First-principles data

1. VCdI4, neutral Cd vacancy in a sheet, 36-atom cell: HSE (remark: doubtful) electron affinity 5.29 eV
2. ordered Mg$_{0.25}$Zn$_{0.75}$S$_{0.25}$Se$_{0.75}$ (Cm), (010) surface, 6.0 Å film: GGA-PBEsol electron affinity 3.51 eV
3. KNaSmNbO$_5$ (P4/nmm), (100) surface, 5.6 Å film: HISS electron affinity 1.77 eV
4. Mg2RuH6 (Fm-3m), (111) surface, 15.2 Å film: r²SCAN electron affinity 2.01 eV
5. Te (P212121), (010) surface, 4.2 Å film: GGA-PBEsol electron affinity 4.37 eV [measured: Te (P3121): electron affinity = 4.44 eV (298 K)]
6. KAlTi$_2$O$_6$ (C2/c), (100) surface, 8.4 Å film: GGA-PBEsol electron affinity 3.88 eV
7. CdIn$_4$Sb$_4$S (R3m), (11$\bar{2}$0) surface, 4.5 Å film: GGA-PBEsol electron affinity 3.72 eV
8. BaMgH$_4$ (Cmcm), (110) surface, 11.8 Å film: HSE electron affinity 0.79 eV
9. CuPt-ordered Ga2PAs (R3m), (11-20) surface, 5.9 Å film: GGA-PBEsol electron affinity 4.97 eV
10. PbZnSeTe (P3m1), sheet, 1 layer: HSE06+D3 (remark: doubtful) electron affinity 4.20 eV
11. ordered AlP$_{0.2}$Sb$_{0.8}$ (I$\bar{4}$), (100) surface, 9.5 Å film: r²SCAN electron affinity 4.48 eV
12. CaZrO3 (R-3), (10-11) surface, 9.2 Å film: LAK electron affinity 1.40 eV